DFT results

TlCuPSe3 (P21/c)
functional: AMSET without the carriers' screening of phonons (r²SCAN's bands fitted to HSE06's, with spin-orbit coupling)
mobility of holes at 600 K by AMSET: 1 cm²/(V s)
peak power factor with holes at 600 K by AMSET: 2.1 μW/(cm K²)
Seebeck coefficient with 10¹⁹ holes per cm³ at 600 K by AMSET: 459 μV/K
peak figure of merit with holes at 600 K for an assumed lattice: 0.12
mobility of holes at 600 K by AMSET along the second-best axis: 1 cm²/(V s)
rate at which polar phonons scatter holes in the pure crystal at 600 K: 638.9 per ps

Sr2Cu2In (Immm)
functional: r2SCAN
volume: 25.5 Å³/atom

CuSbS3 (P21/c)
functional: HSE06+D3
calculated band gap: 1.52 eV

Sr2ZnAl7 (P4mm)
functional: r2SCAN
shear modulus: 42 GPa
Young's modulus: 103 GPa